Computed values

When Al$_4$PtCuIr$_2$ (C222) is calculated with PET-OMat-S (machine-learned potential) (remark: without LO-TO splitting), the highest-frequency Γ mode without LO–TO splitting is 463 cm⁻¹.